Computed values

Formula	Space group	Case	Theory	Remark	Substitution energy [eV]
Mg$_{2}$PtGaO$_{6}$	R3, rhombohedral	Cd incorporated on the Ga sublattice, on 1 of 4 sublattice sites	r²SCAN	-	3.56
CdPSe2S	-	Sb substituting for Se in a sheet, 1 in 12	r²SCAN	doubtful	1.77
TaCoSi	F$\bar{4}$3m, cubic	Zr incorporated on the Ta sublattice, on 1 of 8 sublattice sites	TM	-	0.28
alpha-quartz GeO$_{2}$	P3$_{1}$21, trigonal	Ir incorporated on the Ge sublattice, on 1 of 9 sublattice sites	DFT-LDA	doubtful: it includes the strain energy of another functional's geometry	5.99